InGaZnO4 with an amorphous structure, O atom (bonded to 2 Ga and 1 Zn; 2.65 Å from the defect) at an O vacancy holding one H (charge +1; as H on metal; the missing O was bonded to 1 In, 2 Ga and 1 Zn; nearest metals Zn at 2.0 Å, Ga at 2.2 Å, In at 2.3 Å, Zn at 3.3 Å and Ga at 3.4 Å) | DFT (r2SCAN) (remark: not checked against measurements; a learned potential made the glass; includes a lasting rearrangement of the glass; without the cell's charged background, about 0.2 eV higher per unit of positive charge; with the core hole its sign may differ) | ΔEB(O 1s, initial state) with respect to the pristine-film O average: 0.39 eV | ΔEB(O 1s, initial state) with respect to the same site in the defect-free cell: -0.08 eV